Relaxed structures from a DFT study of these cases:
- an O vacancy with 2 N in place of 2 O beside it near the interface of amorphous ZrO2 on amorphous Al2O3
- an O vacancy near the interface of amorphous ZrO2 on amorphous Al2O3

They can include metastable forms and reference structures, such as a clean host or a free molecule. Learned potentials proposed many of the starting structures, and made any amorphous part.

A periodic cell (Al52N2O155Zr40, charge +4), relaxed in r2SCAN:
249
Lattice="11 0 0 0 11 0 0 0 23.5601" pbc="T T T"
O 6.56 2.687 0.007
O 0.676 4.517 0.142
Zr 10.975 6.561 0.149
Al 3.243 7.146 0.11
Zr 4.595 2.248 0.436
Zr 1.087 9.47 0.367
O 9.592 3.091 0.527
O 7.011 7.265 0.486
O 2.293 0.15 0.588
O 3.681 5.423 0.578
Zr 8.122 1.779 0.871
O 10.042 8.293 1.021
Zr 7.983 8.912 1.071
Zr 4.449 9.993 1.078
O 1.603 7.556 1.31
O 4.324 7.784 1.45
O 8.567 10.916 1.435
O 7.386 4.997 1.57
O 0.827 1.944 1.662
O 6.279 9.823 1.795
Zr 5.305 5.798 1.874
O 4.336 1.065 2.007
O 4.958 3.666 2.014
Zr 10.975 3.802 2.142
O 10.179 5.859 2.089
O 0.728 9.807 2.39
O 6.971 1.614 2.664
Zr 2.046 0.595 2.762
O 3.299 9.87 2.754
Zr 10.597 8.065 2.995
O 1.604 4.315 3.051
O 8.473 8.906 3.12
Zr 2.916 7.934 3.262
Zr 8.249 5.311 3.356
O 3.901 6.157 3.401
O 6.606 6.703 3.363
O 9.449 3.588 3.546
Zr 7.399 10.745 3.484
Zr 5.17 2.387 3.578
O 1.175 7.03 3.95
O 9.081 0.729 4.141
O 3.296 1.566 4.126
O 6.877 3.887 4.197
O 9.361 6.918 4.348
O 5.979 9.524 4.443
O 0.942 0.78 4.453
Zr 2.618 4.99 4.577
O 4.347 3.895 4.716
Zr 7.424 7.896 4.841
O 10.848 8.96 4.936
Zr 8.319 2.467 4.961
O 6.481 1.383 5.207
O 3.333 8.382 5.207
Zr 10.384 10.842 5.486
O 1.757 3.402 5.639
O 7.489 5.91 5.636
O 8.364 9.752 5.589
Zr 2.339 1.428 5.94
Zr 10.901 7.104 5.88
Zr 5.76 4.741 5.967
Zr 4.738 9.466 6.099
O 10.208 5.127 6.247
O 1.609 5.934 6.197
O 9.954 1.884 6.281
O 4.131 0.452 6.381
O 4.159 5.941 6.494
O 6.448 8.273 6.624
O 7.649 3.39 6.698
O 1.33 10.817 6.696
O 4.866 3.29 7.229
Zr 0.732 4.106 7.22
O 9.235 7.393 7.275
Zr 5.817 1.455 7.406
Zr 8.458 5.199 7.401
Zr 7.825 9.584 7.504
O 9.947 10.404 7.574
Zr 2.849 6.906 7.666
O 0.732 7.963 7.701
O 7.773 0.691 7.834
O 1.62 2.299 7.922
O 5.808 10.33 7.891
O 6.46 5.34 7.986
O 3.553 8.818 7.959
Zr 9.535 1.555 8.265
O 9.995 3.645 8.377
Zr 0.845 9.989 8.413
O 1.417 5.49 8.597
Zr 5.149 4.288 9.045
O 4.177 1.15 9.053
O 6.286 2.524 9.199
Zr 10.1 7.42 9.194
O 8.949 5.745 9.321
O 4.007 6.099 9.342
O 8.504 8.874 9.42
O 0.016 0.734 9.531
Zr 4.316 10.129 9.453
Zr 2.226 1.847 9.833
O 3.252 3.691 9.806
O 2.256 10.583 9.793
O 5.74 8.535 9.993
O 0.086 8.918 10.098
O 8.998 2.16 10.196
O 2.239 7.463 10.304
Zr 9.685 4.113 10.49
Zr 2.112 5.342 10.507
O 0.873 3.64 10.626
O 5.872 10.943 10.726
Zr 5.488 1.89 10.934
Zr 4.35 7.384 10.93
Zr 7.331 9.613 10.853
O 10.83 6.099 10.986
O 5.597 4.092 11.135
O 3.672 9.212 11.421
Zr 10.185 0.899 11.485
O 3.626 1.617 11.502
Zr 1.547 9.053 11.578
O 1.232 1.429 11.821
O 8.277 4.713 11.755
O 8.261 0.085 11.949
O 3.341 6.023 12.18
N 6.302 7.065 12.197
N 7.239 7.914 12.214
Al 6.839 4.013 12.343
O 10.911 10.104 12.344
O 10.162 2.83 12.359
Al 0.894 3.175 12.383
O 6.729 2.255 12.64
Al 10.907 6.277 12.757
Al 2.72 1.242 12.969
O 1.165 7.517 13.022
O 0.886 4.85 13.127
O 2.082 10.484 13.392
Al 8.043 1.26 13.456
Al 7.592 6.557 13.482
O 2.216 2.898 13.582
O 9.343 6.106 13.693
Al 2.715 6.661 13.735
O 4.218 0.649 13.891
O 9.755 0.729 13.863
O 7.009 4.865 13.989
Al 0.289 10.673 14.053
O 3.505 8.219 14.193
Al 3.489 10.02 14.423
O 6.949 0.282 14.527
O 8.552 2.74 14.532
Al 8.899 4.457 14.498
O 4.658 5.979 14.62
Al 1.57 4.124 14.813
Al 5.464 1.25 14.935
O 6.951 7.612 14.891
O 0.819 1.218 15.043
Al 10.186 2.068 15.051
Al 6.891 9.613 15.132
Al 5.638 4.721 15.249
O 2.114 5.825 15.238
O 10.647 4.006 15.309
Al 4.834 7.613 15.255
O 5.404 2.977 15.382
O 5.17 9.49 15.438
O 10.842 9.704 15.457
O 8.321 9.275 16.013
O 2.951 10.736 15.96
O 8.461 5.338 16.068
O 2.25 3.177 16.196
Al 2.106 1.316 16.252
Al 8.294 7.449 16.266
O 10.046 7.164 16.447
O 9.721 1.297 16.571
Al 9.443 10.511 16.641
O 5.248 0.908 16.731
Al 10.281 5.312 16.704
Al 0.142 8.532 16.742
O 4.352 7.425 16.928
Al 2.33 6.266 17.009
O 5.93 4.878 17.055
Al 4.303 10.385 17.146
Al 5.569 2.61 17.204
O 1.692 7.94 17.358
O 7.312 2.871 17.52
O 0.783 5.51 17.534
Al 7.703 4.672 17.578
O 7.342 7.241 17.731
Al 8.59 1.727 17.825
O 8.06 0.06 17.863
O 2.555 1.511 17.931
O 10.431 9.752 17.886
Al 2.582 3.364 17.974
O 9.611 4.4 18.124
O 3.24 5.167 18.065
Al 5.621 7.768 18.099
O 5.628 9.554 18.129
O 3.05 10.094 18.423
O 4.468 3.145 18.49
Al 4.936 5.01 18.645
Al 2.185 8.676 18.906
Al 7.019 10.251 18.999
O 1.187 3.535 19.118
Al 0.217 5.041 19.244
O 7.632 5.132 19.29
O 9.157 2.122 19.401
O 5.348 6.631 19.382
Al 2.686 0.52 19.498
Al 7.999 6.957 19.532
Al 10.733 10.396 19.512
O 9.735 6.902 19.656
O 0.874 0.668 19.767
O 7.63 8.814 19.771
Al 8.843 3.89 19.856
O 0.741 9.008 19.881
O 1.156 6.277 20.143
O 3.101 7.929 20.17
O 6.69 0.481 20.282
Al 0.994 2.341 20.415
O 5.304 4.453 20.415
O 2.759 2.045 20.459
Al 0.02 7.57 20.605
O 9.427 10.8 20.593
Al 3.962 3.255 20.663
Al 8.264 1.322 20.774
O 10.309 4.29 20.753
O 3.727 10.659 20.795
Al 2.693 6.337 21.04
O 7.869 3.098 21.139
Al 5.672 6.077 21.212
O 7.254 6.917 21.243
O 2.954 4.552 21.38
Al 3.94 8.896 21.429
Al 5.264 0.294 21.477
Al 7.206 8.652 21.49
O 5.063 2.246 21.63
O 5.641 9.38 21.705
Al 6.387 3.443 21.925
O 4.297 6.963 21.978
O 0.406 2.413 22.101
O 0.033 8.088 22.302
Al 9.482 10.626 22.358
O 8.417 1.007 22.526
Al 10.305 3.854 22.569
O 6.287 5.054 22.624
O 8.368 9.289 22.621
O 1.905 6.374 22.672
O 9.351 5.497 22.934
Al 2.438 4.556 23.142
O 3.067 8.931 23.062
O 0.028 10.97 23.08
O 5.068 0.35 23.246
O 2.72 2.778 23.433
Al 1.23 1.531 23.494
Al 7.679 5.729 23.495

A periodic cell (Al52N2O155Zr40, charge +4), relaxed in r2SCAN:
249
Lattice="11 0 0 0 11 0 0 0 23.5601" pbc="T T T"
O 6.549 2.669 0.003
O 0.66 4.504 0.138
Zr 10.96 6.549 0.147
Al 3.224 7.135 0.119
Zr 4.582 2.236 0.432
Zr 1.075 9.459 0.364
O 9.579 3.079 0.527
O 6.99 7.257 0.481
O 2.284 0.137 0.589
O 3.667 5.413 0.583
Zr 8.111 1.762 0.867
O 10.026 8.277 1.021
Zr 7.97 8.902 1.081
Zr 4.437 9.98 1.084
O 1.586 7.547 1.319
O 8.554 10.899 1.435
O 4.31 7.773 1.455
O 7.381 4.991 1.563
O 0.815 1.928 1.661
O 6.264 9.811 1.81
Zr 5.306 5.787 1.865
O 4.324 1.051 2.005
O 4.954 3.651 2.008
Zr 10.968 3.786 2.134
O 10.169 5.843 2.086
O 0.711 9.808 2.384
O 6.967 1.596 2.664
Zr 2.036 0.581 2.762
O 3.289 9.853 2.77
O 1.607 4.305 3.026
Zr 10.6 8.059 2.989
O 8.468 8.899 3.127
Zr 8.253 5.305 3.348
Zr 2.923 7.918 3.283
O 3.908 6.142 3.402
O 6.61 6.693 3.361
O 9.449 3.577 3.543
Zr 7.391 10.729 3.496
Zr 5.168 2.364 3.568
O 1.176 7.028 3.949
O 9.08 0.712 4.139
O 3.303 1.534 4.132
O 6.878 3.868 4.186
O 9.367 6.912 4.343
O 0.94 0.764 4.455
O 5.975 9.496 4.457
Zr 2.624 4.957 4.557
O 4.35 3.868 4.706
Zr 8.323 2.452 4.949
Zr 7.435 7.882 4.851
O 10.85 8.953 4.929
O 6.483 1.361 5.201
O 3.332 8.335 5.254
Zr 10.381 10.827 5.487
O 1.754 3.37 5.611
O 7.504 5.888 5.619
O 8.361 9.74 5.602
Zr 2.348 1.399 5.94
Zr 5.778 4.71 5.945
Zr 10.91 7.099 5.874
Zr 4.753 9.433 6.123
O 10.212 5.131 6.233
O 1.611 5.906 6.168
O 9.967 1.875 6.273
O 4.144 0.413 6.392
O 4.171 5.905 6.47
O 6.462 8.246 6.64
O 7.668 3.377 6.688
O 1.338 10.789 6.69
O 4.886 3.263 7.21
Zr 0.735 4.084 7.187
O 9.225 7.406 7.269
Zr 5.823 1.427 7.405
Zr 8.471 5.184 7.388
Zr 7.841 9.558 7.531
Zr 2.865 6.885 7.613
O 9.95 10.388 7.579
O 0.739 7.945 7.69
O 7.779 0.677 7.819
O 1.64 2.287 7.906
O 5.824 10.288 7.925
O 6.471 5.33 7.961
O 3.598 8.772 7.995
Zr 9.534 1.553 8.253
O 10.011 3.648 8.353
Zr 0.847 9.971 8.41
O 1.451 5.453 8.567
O 4.199 1.132 9.042
Zr 5.162 4.285 9.02
O 6.299 2.514 9.187
Zr 10.051 7.44 9.198
O 8.959 5.737 9.307
O 3.994 6.079 9.305
O 0.021 0.728 9.515
O 8.51 8.856 9.461
Zr 4.329 10.124 9.47
Zr 2.234 1.82 9.819
O 3.272 3.664 9.795
O 2.271 10.594 9.752
O 0.115 8.897 10.102
O 9.02 2.191 10.167
O 5.754 8.457 10.157
O 2.248 7.439 10.303
Zr 9.706 4.119 10.475
Zr 2.114 5.285 10.459
O 0.891 3.601 10.608
O 5.86 10.926 10.731
Zr 5.506 1.879 10.918
Zr 4.224 7.371 10.9
O 10.868 6.073 10.981
Zr 7.312 9.577 10.969
O 5.619 4.137 11.085
O 3.624 9.224 11.418
Zr 10.19 0.901 11.463
O 3.639 1.614 11.492
Zr 1.523 9.04 11.617
O 8.306 4.761 11.738
O 1.249 1.4 11.812
O 8.286 0.199 11.877
O 3.401 6.001 12.172
O 10.175 2.835 12.341
Al 6.867 4.03 12.28
Al 0.914 3.141 12.376
O 10.896 10.085 12.353
N 7.412 7.975 12.496
O 6.746 2.292 12.58
Al 10.978 6.245 12.749
Al 2.736 1.212 12.957
O 1.223 7.486 13.022
N 7.074 9.05 13.037
O 0.929 4.81 13.115
Al 8.053 1.311 13.418
O 2.08 10.465 13.407
O 2.215 2.847 13.596
O 9.425 6.062 13.722
Al 7.687 6.502 13.657
Al 2.824 6.612 13.779
O 4.227 0.64 13.885
O 9.759 0.724 13.85
O 6.927 4.896 13.891
Al 0.278 10.658 14.064
O 3.561 8.21 14.179
Al 3.517 10.004 14.422
O 6.96 0.437 14.547
O 8.572 2.748 14.492
Al 9.024 4.409 14.495
O 4.582 5.978 14.601
Al 1.58 4.09 14.817
Al 5.443 1.282 14.947
Al 6.889 9.698 14.869
O 0.805 1.178 15.085
Al 10.185 2.028 15.064
O 6.894 7.326 15.056
Al 5.621 4.749 15.227
O 2.091 5.803 15.244
O 10.687 3.961 15.313
Al 4.898 7.615 15.273
O 5.379 3.007 15.376
O 5.222 9.494 15.401
O 10.795 9.665 15.441
O 8.229 9.288 15.898
O 8.472 5.211 16.041
O 2.965 10.712 15.957
O 2.268 3.154 16.198
Al 2.117 1.291 16.259
Al 8.214 7.525 16.325
O 9.956 7.159 16.479
O 9.656 1.266 16.558
Al 9.365 10.481 16.609
O 5.206 0.93 16.735
Al 10.24 5.305 16.724
Al 0.095 8.511 16.742
O 4.35 7.44 16.928
O 5.91 4.881 17.047
Al 2.293 6.256 17.007
Al 5.533 2.628 17.199
Al 4.306 10.382 17.154
O 1.656 7.932 17.347
O 7.276 2.85 17.526
O 0.747 5.513 17.536
Al 7.683 4.638 17.565
Al 8.535 1.687 17.823
O 7.32 7.252 17.791
O 8.018 0.019 17.862
O 2.542 1.499 17.94
O 10.358 9.73 17.867
Al 2.567 3.354 17.977
O 9.598 4.387 18.144
O 3.216 5.168 18.06
Al 5.591 7.772 18.124
O 5.592 9.552 18.169
O 3.026 10.085 18.42
O 4.441 3.15 18.498
Al 4.914 5.01 18.646
Al 2.162 8.667 18.896
Al 6.995 10.231 19.024
O 1.172 3.529 19.116
Al 0.19 5.03 19.251
O 7.606 5.113 19.279
O 9.118 2.1 19.39
O 5.311 6.623 19.398
Al 2.662 0.505 19.5
Al 10.696 10.388 19.487
Al 7.978 6.937 19.552
O 9.713 6.876 19.676
O 0.845 0.656 19.755
O 7.613 8.802 19.803
Al 8.819 3.871 19.851
O 0.703 8.997 19.852
O 1.132 6.263 20.15
O 3.066 7.925 20.175
O 6.669 0.47 20.296
Al 0.97 2.329 20.411
O 5.289 4.439 20.421
O 2.735 2.031 20.463
Al 0.001 7.563 20.604
O 9.406 10.787 20.589
Al 3.941 3.242 20.662
Al 8.244 1.309 20.778
O 10.289 4.26 20.753
O 3.704 10.646 20.8
Al 2.67 6.328 21.044
O 7.851 3.086 21.143
Al 5.643 6.061 21.222
O 7.231 6.892 21.26
O 2.937 4.543 21.381
Al 3.916 8.884 21.432
Al 5.242 0.281 21.482
Al 7.181 8.63 21.514
O 5.039 2.234 21.635
O 5.617 9.364 21.715
Al 6.366 3.432 21.923
O 4.272 6.954 21.981
O 0.392 2.398 22.101
O 0.025 8.084 22.3
Al 9.471 10.607 22.352
O 8.41 0.992 22.527
Al 10.289 3.837 22.567
O 6.257 5.038 22.637
O 8.354 9.276 22.63
O 1.887 6.363 22.679
O 9.337 5.487 22.929
Al 2.425 4.545 23.145
O 3.05 8.918 23.069
O 0.017 10.957 23.076
O 5.056 0.335 23.251
O 2.706 2.768 23.435
Al 1.218 1.517 23.492
Al 7.663 5.724 23.483

A periodic cell (Al52N2O155Zr40, charge +4), relaxed in r2SCAN:
249
Lattice="11 0 0 0 11 0 0 0 23.5601" pbc="T T T"
O 0.644 4.527 0.113
Zr 10.95 6.568 0.125
Zr 1.053 9.472 0.327
Zr 4.534 2.238 0.398
O 2.256 0.155 0.535
O 9.548 3.107 0.517
O 3.708 5.388 0.52
O 6.964 7.238 0.527
Zr 8.066 1.799 0.811
O 9.953 8.261 0.985
Zr 7.948 8.906 1.025
Zr 4.403 9.995 1.049
O 1.409 7.587 1.42
O 4.275 7.731 1.438
O 8.47 10.929 1.439
O 0.791 1.944 1.615
O 7.358 4.956 1.566
O 6.217 9.787 1.782
Zr 5.311 5.77 1.857
O 4.296 1.041 1.978
O 4.9 3.655 2.039
Zr 10.976 3.804 2.113
O 10.138 5.829 2.084
O 0.609 9.889 2.324
O 6.937 1.63 2.642
Zr 1.979 0.572 2.705
O 3.201 9.814 2.697
Zr 10.616 8.065 2.938
O 1.621 4.314 3.019
O 8.457 8.92 3.098
Zr 2.913 7.864 3.226
Zr 8.261 5.312 3.334
O 6.618 6.691 3.348
O 3.921 6.084 3.408
Zr 7.375 10.743 3.406
Zr 5.149 2.37 3.547
O 9.454 3.584 3.545
O 1.174 7.005 3.982
O 9.038 0.707 4.136
O 3.291 1.491 4.099
O 6.858 3.87 4.199
O 9.38 6.933 4.333
O 0.894 0.802 4.399
O 5.997 9.511 4.449
Zr 2.642 4.926 4.577
Zr 7.448 7.887 4.805
Zr 8.334 2.472 4.92
O 4.333 3.762 4.867
O 10.873 8.958 4.9
O 6.469 1.365 5.19
O 3.365 8.316 5.169
Zr 10.365 10.817 5.455
O 1.652 3.366 5.554
O 7.524 5.883 5.609
O 8.383 9.721 5.643
Zr 10.949 7.107 5.848
Zr 2.319 1.425 5.859
Zr 5.817 4.684 6.02
Zr 4.77 9.354 6.091
O 9.97 1.859 6.249
O 10.248 5.175 6.233
O 1.644 5.889 6.207
O 4.144 0.388 6.4
O 4.189 5.854 6.527
O 6.492 8.192 6.609
O 1.327 10.81 6.601
O 7.739 3.405 6.678
Zr 5.82 1.316 7.231
Zr 0.763 4.1 7.207
O 9.265 7.425 7.338
Zr 8.519 5.229 7.378
O 5.17 3.242 7.485
Zr 7.898 9.478 7.543
O 9.967 10.384 7.566
Zr 2.862 6.832 7.693
O 0.776 7.928 7.733
O 7.728 0.703 7.936
O 1.853 2.381 7.859
O 5.869 10.207 7.859
O 6.537 5.389 7.982
O 3.618 8.726 7.962
Zr 9.542 1.535 8.21
O 10.005 3.646 8.312
Zr 0.98 9.996 8.345
O 1.481 5.383 8.652
O 4.664 1.242 9.104
Zr 5.268 4.478 9.195
O 0.184 0.76 9.311
O 8.971 5.746 9.345
O 4.06 6.131 9.277
Zr 10.194 7.453 9.257
O 2.531 10.773 9.418
O 8.671 8.857 9.539
Zr 4.469 10.028 9.451
Zr 2.379 1.865 9.768
O 3.351 3.722 10.046
O 5.862 8.397 10.128
O 0.255 9.048 10.146
O 9.195 2.11 10.186
O 6.526 3.345 10.318
Zr 9.661 4.112 10.413
O 2.237 7.309 10.375
O 0.686 3.539 10.673
Zr 2.003 5.27 10.672
O 6.016 10.784 10.759
Zr 5.589 1.667 10.98
O 10.793 6.111 11.006
Zr 4.442 7.149 10.963
Zr 7.407 9.408 11.044
Zr 10.395 0.573 11.246
O 5.833 5.59 11.24
O 3.671 9.132 11.267
O 3.721 1.448 11.43
O 1.369 1.308 11.585
Zr 1.639 8.886 11.742
O 8.445 0.144 11.953
Al 6.714 4.238 12.041
O 8.522 4.2 12.098
O 3.292 5.889 12.224
Al 0.788 2.907 12.397
O 10.953 10.062 12.477
N 7.404 7.96 12.659
O 10.307 1.961 12.788
O 6.037 2.67 12.754
Al 10.906 6.189 12.806
Al 2.774 1.141 12.892
O 0.748 4.644 13.01
O 1.229 7.357 13.016
N 7.098 9.07 13.138
O 2.194 10.438 13.347
Al 8.514 1.047 13.526
O 2.167 2.747 13.52
O 9.364 6.072 13.71
O 4.272 0.704 13.846
Al 2.889 6.584 13.828
O 6.918 4.921 13.866
Al 7.659 6.54 13.882
O 3.611 8.221 14.088
Al 5.614 1.757 14.244
Al 8.788 4.283 14.204
Al 0.367 10.498 14.207
O 6.938 0.564 14.32
Al 3.616 10.045 14.44
O 8.603 2.571 14.467
O 4.577 5.993 14.608
O 9.6 0.184 14.67
Al 1.528 4.027 14.761
Al 6.831 9.911 14.887
O 0.82 1.076 15.093
Al 10.257 2.037 15.181
O 10.694 3.882 15.24
O 2.045 5.738 15.177
O 6.843 7.326 15.213
O 0.34 9.104 15.161
Al 5.628 4.774 15.267
Al 4.911 7.649 15.272
O 5.215 9.514 15.366
O 5.369 3.015 15.465
O 8.415 4.999 15.925
O 8.138 9.422 15.942
O 3.027 10.746 15.95
O 2.26 3.128 16.136
Al 2.154 1.278 16.237
Al 8.136 7.724 16.436
O 9.794 7.137 16.507
Al 9.25 10.751 16.508
Al 10.122 5.212 16.597
Al 0.059 8.432 16.677
O 9.794 1.514 16.784
O 4.28 7.481 16.891
Al 2.186 6.218 16.956
O 5.878 5.011 17.054
O 5.265 0.818 17.152
Al 4.278 10.4 17.23
Al 5.493 2.484 17.252
O 0.634 5.473 17.429
O 1.583 7.85 17.399
O 7.194 2.918 17.621
Al 7.627 4.686 17.551
O 10.364 9.861 17.597
O 8.01 0.172 17.843
O 7.248 7.281 17.844
O 2.478 1.524 17.928
Al 8.538 1.856 17.897
Al 2.494 3.365 17.933
O 3.137 5.165 17.999
O 9.506 4.418 18.129
Al 5.497 7.737 18.115
O 5.533 9.487 18.219
O 2.937 10.09 18.423
O 4.374 3.184 18.506
Al 4.842 5.004 18.594
Al 2.076 8.669 18.873
Al 6.926 10.323 18.936
O 1.095 3.564 19.077
Al 0.102 5.071 19.183
O 7.552 5.18 19.294
Al 10.606 10.443 19.314
O 5.157 6.608 19.387
Al 2.592 0.531 19.473
O 9.124 2.185 19.472
Al 7.96 6.997 19.533
O 0.775 0.671 19.706
O 9.682 6.882 19.656
O 7.651 8.921 19.738
O 0.556 9.022 19.726
Al 8.75 3.949 19.882
O 1.085 6.283 20.11
O 2.946 7.99 20.218
O 6.635 0.516 20.282
O 2.65 2.056 20.45
Al 0.88 2.348 20.352
O 5.274 4.432 20.424
O 9.378 10.833 20.517
Al 3.888 3.251 20.587
Al 10.962 7.597 20.563
Al 8.204 1.353 20.774
O 10.241 4.33 20.751
O 3.65 10.694 20.79
Al 2.618 6.352 21.001
O 7.804 3.128 21.177
Al 5.634 6.084 21.157
O 7.165 7 21.192
O 2.902 4.575 21.337
Al 5.2 0.329 21.443
Al 7.156 8.738 21.414
Al 3.874 8.951 21.394
O 4.966 2.254 21.62
O 5.577 9.414 21.676
Al 6.282 3.486 21.873
O 4.272 6.979 21.931
O 0.333 2.419 22.067
O 0.039 8.109 22.272
Al 9.469 10.618 22.262
O 8.4 0.997 22.511
Al 10.253 3.865 22.539
O 6.263 5.096 22.599
O 8.327 9.306 22.586
O 1.905 6.402 22.696
O 9.313 5.523 22.934
O 10.991 10.961 23.038
Al 2.41 4.558 23.102
O 3.055 8.916 23.075
O 5.031 0.354 23.226
Al 1.181 1.534 23.434
O 2.665 2.783 23.406
O 6.484 2.711 23.54
Al 7.647 5.72 23.498
Al 3.364 7.109 23.548
